Computed values

At the r2SCAN meta-GGA level, Cu3 S1 Te3 V1 (space group R3m) (T = 600 K) shows a frequency below which heat is carried (50%) of 35 cm-1 and a frequency below which heat is carried (90%) of 62 cm-1.